Calculations on Si₄Ge₃Sn (space group Pmm2, No. 25) (+4.5% biaxial strain in the (010) plane) with r2SCAN (remark: without LO-TO splitting) yield a highest zone-center phonon frequency of 385 cm⁻¹. With vdW-DF2, we obtain for Nb₈Cd (space group I4/mmm, No. 139) a volume of 19.6 Å³ per atom. Calculations on LaIrCu (space group Imma) with PBEsol yield a lowest optical phonon at the zone centre (negative if imaginary) of 80.89 cm⁻¹. Calculations on InGa₄AlN₆ (space group P3, No. 143) (-1.5% uniaxial strain along [0001], other dimensions held) with r2SCAN yield a mean distance to the nearest neighbour of 1.927 Å, a shortest distance from In to its first shell of neighbours of 2.133 Å and a longest distance from In to its first shell of neighbours of 2.163 Å. With HSE06, we obtain for CaCdV2O7 (space group C2) a calculated smallest direct gap of 4.673 eV, a shear modulus (Hill average) of 31.41 GPa, a Young's modulus (Hill average) of 83.95 GPa, a Poisson's ratio (Hill average) of 0.336, a longitudinal speed of sound in a polycrystal of 5.769 km/s and a transverse speed of sound in a polycrystal of 2.866 km/s. With HSE06, we obtain for In₂Al₅P₇ (space group R3m, No. 160) a calculated band gap of 1.86 eV. With r2SCAN+rVV10, we obtain for Hg₃Zn₂STe₄ (space group R3m, No. 160) a formation energy of -0.28 eV per atom. With PET-OMat-S (machine-learned potential), we obtain for GaAl₅P₅Sb (space group P3m1, No. 156) a lowest optical phonon at the zone centre (negative if imaginary) of 45.88 cm⁻¹. Calculations on CuAl (space group R3̄m, No. 166) with LDA (remark: doubtful: it includes the strain energy of another functional's geometry) yield an energy relative to the Cmcm structure of 84.21 meV/atom. Calculations on Li₃SO₄F (space group P4̄3m, No. 215) with r2SCAN yield a volume of 9.9 Å³ per atom. Calculations on AlIn₅N₅As (space group P6̄m2, No. 187) with rev-vdW-DF2 yield a volume of 17.2 Å³ per atom. Calculations on CdZrN₂ (space group I4₁/amd, No. 141) with BEEF-vdW yield a volume of 13.3 Å³ per atom. Calculations on Li₅HF₄ (space group C2/m, No. 12) with PBEsol (remark: doubtful) yield a hole mass (harmonic mean over directions) of 2.361 m_e. Calculations on Mg₂LaTaO₆ (space group R3, No. 146) with r2SCAN+rVV10 yield a calculated smallest direct gap of 4.836 eV. Calculations on RbK₂Tl₃I₆ (space group C2/m, No. 12) with MS2 yield a hole mass (harmonic mean over directions) of 1.263 m_e. Calculations on Mg₄Zn₃CdSe₈ (space group C2, No. 5) with PET-MAD-S 1.6 (machine-learned potential) yield a volume of 25.2 Å³ per atom.